DFT results

CAM-B3LYP gives Li3AgGe2O6 [P21] a computed E_gap of 6.10 eV.

r2SCAN+rVV10 gives SnSH2 [Cm, No. 8] (same cell size and shape as GeSH2) (remark: doubtful: it relaxed to a cell whose proportions differ from the given one's by over 8%) a computed E_gap of 2.01 eV.